Computed values

With r2SCAN, we obtain for AlB2-type HfB2 an electric field gradient V_zz at Hf of 10.6 ×10²¹ V/m², an EFG asymmetry (Hf) of 0.00, a magnitude of C_Q(Hf) of 866 MHz, a highest-frequency Hf NQR line of 186 MHz, an electric field gradient V_zz at B of 0.06 ×10²¹ V/m² and an EFG asymmetry (B) of 0.00.